Computed values

Formula, Case, Theory, Remark, Result
a-GaZnO (Ga:Zn = 2:1), "O atom (bonded to 3 Ga; 2.37 Å from the defect) at an O vacancy with one H 2.3 Å away (charge -1; as H on metal; the missing O was bonded to 2 Ga and 1 Zn; the metals nearest to the vacant site are Zn at 1.2 Å, Ga at 1.7 Å, Ga at 2.5 Å, Ga at 3.0 Å and Ga at 3.1 Å)", r²SCAN, "not checked against measurements; a learned potential made the glass; metals trap two of the electrons; without the cell's charged background, about 0.2 eV higher per unit of positive charge; with the core hole its sign may differ", initial-state contribution to the O 1s binding energy shift from the average over O atoms in the defect-free film 0.24 eV; initial-state O 1s core-level binding energy shift relative to the same atom in the defect-free structure -0.22 eV
monoclinic hafnium oxide, "C_O-Zr_Hf pair, charge +1, spin 1/2, on the O site with 3 Hf at a mean 2.08 Å, about C1 symmetry, nucleus: Hf with 7 O at 2.05 to 2.24 Å, 2.99 Å from the atom with the most spin", HSE06, -, integrated spin magnetization in the atom's Voronoi volume 0.009 electrons; atomic d spin population ρd (PAW sphere) 0.007 electrons